First-principles data

Within ωB97M-V/SMD//B3LYP-D4, NH$_3$-assisted hydrolysis of the Ge–Ge bond in the germanium cluster model GeH(GeH$_3$)(OH)-GeH$_3$ in aqueous solution (3 added explicit waters, c(etchant) = 1 mol/L, along the associative path) (remark: this method missed its lab check) is found to have a Gibbs energy change ΔG for forming the prereaction complex from the separated reactants at 25 °C of 19.7 kJ/mol, a G(first intermediate, adduct) − G(separated reactants) at 25 °C of 59.4 kJ/mol, a ΔG‡ of TS2 (Ge–Ge scission, 25 °C) measured from the separated reactants of 104.4 kJ/mol, a G(INT2) − G(separated reactants) at 25 °C (bond broken, new group on the center) of 84.7 kJ/mol, a Gibbs free energy of TS3 (H transfer) relative to the separated reactants at 25 °C of 116.0 kJ/mol and a free energy of the product complex with respect to the isolated reactants at 25 °C of 13.8 kJ/mol. Ge–Ge bond cleavage by water in the Ge cluster model GeH$_2$(GeH$_3$)-GeH$_3$ in the aqueous phase (+4 explicit H2O, pure H2O, direct, no adduct) was studied in ωB97M-V/SMD//B3LYP-D4 (remark: this method missed its lab check), where its Gibbs energy change ΔG for forming the prereaction complex from the separated reactants at 25 °C equals 21.8 kJ/mol, its Gibbs free energy of TS1 relative to the separated reactants (Ge-O formation, Ge-Ge cleavage, 2 H transfers) at 25 °C equals 171.7 kJ/mol, its Gibbs free energy change from the separated reactants to the bond-cleaved intermediate bearing a new group on the central atom at 25 °C equals 166.9 kJ/mol and its free energy of the product complex with respect to the isolated reactants at 25 °C equals 41.1 kJ/mol. the aqueous cleavage of the Hf-N bond of Hf(OH)3-NHHf(OH)3 (a cluster model of the oxidised surface of a nitride of Hf) by HF with H3O⁺ (3 further explicit waters, etchant at 1 mol/L, its parts already together, a path on which the metal first binds the new group) was studied in ωB97M-V/C-PCM//B3LYP-D4 (remark: this method missed its lab check; includes the metal's uptake of water; the metal may hold too few waters; forms with a further bridge, which can be much lower, were left out), where its Gibbs energy change ΔG for forming the prereaction complex from the separated reactants at 25 °C equals -266.6 kJ/mol, its G$_{rel}$ of the 1st TS (forming Hf–F bond, 25 °C, zero at separated reactants) equals -231.2 kJ/mol, its relative free energy of the pre-cleavage intermediate carrying a new non-aqua ligand on the metal (25 °C, sum of isolated reactants set to zero) equals -317.3 kJ/mol, its ΔG(separated reactants → TS2) for Hf–N bond cleavage with transfer of hydrogen at 25 °C equals -253.0 kJ/mol and its free energy of the product complex with respect to the isolated reactants at 25 °C equals -398.4 kJ/mol. Within LC-ωPBE-D3(BJ)/SMD//B3LYP-D4, the splitting of GeH(OH)$_2$-SiH$_3$ (model cluster for SiGe) at its Ge–Si bond by the OH⁻ anion together with the N(CH$_3$)$_4$⁺ cation in aqueous medium (microsolvated by 3 additional H2O, c(preassociated etchant) = 1 mol/L, associative path) (remark: this method missed its lab check) is found to have a Gibbs energy change ΔG for forming the prereaction complex from the separated reactants at 25 °C of 3.8 kJ/mol, a Gibbs free energy of the first transition state (Ge-O bond formation and 2 H transfers) relative to the separated reactants at 25 °C of 34.3 kJ/mol, a G(first intermediate, adduct) − G(separated reactants) at 25 °C of 15.1 kJ/mol, a Gibbs free energy of TS2 (Ge–Si bond cleavage) relative to the separated reactants at 25 °C of 87.9 kJ/mol, a G(INT2) − G(separated reactants) at 25 °C (bond broken, new group on the center) of 83.6 kJ/mol and a Gibbs free energy of TS3 (H transfer) relative to the separated reactants at 25 °C of 82.9 kJ/mol. Within ωB97M-V/SMD//B3LYP-D4, F⁻ attack on a Si(OH)F$_2$-GeH$_3$ cluster representing SiGe with Si–Ge bond rupture in aqueous medium (3 added explicit waters, c(etchant) = 1 mol/L, along the associative path) (remark: this method missed its lab check) is found to have a Gibbs energy change ΔG for forming the prereaction complex from the separated reactants at 25 °C of 16.7 kJ/mol, a G(first intermediate, adduct) − G(separated reactants) at 25 °C of -11.4 kJ/mol, a Gibbs free energy of TS2 (Si–Ge bond cleavage) relative to the separated reactants at 25 °C of 39.1 kJ/mol, a G(INT2) − G(separated reactants) at 25 °C (bond broken, new group on the center) of 22.7 kJ/mol, a Gibbs free energy of intermediate 3 (bond cleaved, new group on the central atom) relative to the separated reactants at 25 °C of 36.9 kJ/mol and a free energy of the product complex with respect to the isolated reactants at 25 °C of -108.5 kJ/mol. Within ωB97M-V/SMD//B3LYP-D4, the aqueous cleavage of the Zr-O bond of ZrF3-OSi(OH)3 (a cluster model of a silicate of Zr) by F⁻ (3 further explicit waters, etchant at 1 mol/L, a path on which the metal first binds the new group) (remark: this method missed its lab check; includes the metal's uptake of water; the metal may hold too few waters; forms with a further bridge, which can be much lower, were left out) is found to have a Gibbs energy change ΔG for forming the prereaction complex from the separated reactants at 25 °C of -85.7 kJ/mol, a G$_{rel}$ of the 1st TS (forming Zr–F bond, 25 °C, zero at separated reactants) of -53.4 kJ/mol, a G(first intermediate) − G(separated reactants) at 25 °C (intermediate with the bond intact and a new non-water group on the metal) of -109.3 kJ/mol, a Gibbs free energy change from the isolated reactants to the second transition state (involving 2 H transfers) at 25 °C of -68.2 kJ/mol, a Gibbs free energy of the second intermediate (bond intact, new non-water ligand on the metal) relative to the separated reactants at 25 °C of -81.2 kJ/mol and a free energy of the product complex with respect to the isolated reactants at 25 °C of -88.8 kJ/mol. Within r2SCAN-D4/SMD//B3LYP-D4, the aqueous cleavage of the Al-O bond of Al(OH)2(H2O)-OSi(OH)3 (a cluster model of a silicate of Al) by oxalic acid (3 further explicit waters, etchant at 1 mol/L, a path on which the metal first binds the new group) (remark: this method missed its lab check; includes the metal's uptake of water; the metal may hold too few waters; forms with a further bridge, which can be much lower, were left out) is found to have a Gibbs energy change ΔG for forming the prereaction complex from the separated reactants at 25 °C of -46.0 kJ/mol and a G$_{rel}$ of the 1st TS (forming Al–O bond, 25 °C, zero at separated reactants) of -10.0 kJ/mol. the aqueous cleavage of the Si-N bond of Si(NH2)F2-N(SiH3)2 (a cluster model of silicon nitride) by HF with HCl (3 further explicit waters, etchant at 1 mol/L, its parts already together, associative path) was studied in LC-ωPBE-D3(BJ)/SMD//B3LYP-D4 (remark: this method missed its lab check), where its Gibbs energy change ΔG for forming the prereaction complex from the separated reactants at 25 °C equals 15.1 kJ/mol, its G(first intermediate, adduct) − G(separated reactants) at 25 °C equals -34.0 kJ/mol, its free energy of the Si–O bond-forming/H-transfer transition state TS2 at 25 °C relative to the reactants at infinite separation equals -29.7 kJ/mol, its G(INT2, adduct) − G(separated reactants) at 25 °C equals -34.1 kJ/mol, its ΔG(INT3, adduct) vs. separated reactants at 25 °C equals -88.8 kJ/mol and its free energy of the H-transfer transition state TS4 relative to the isolated reactants at 25 °C equals -73.1 kJ/mol.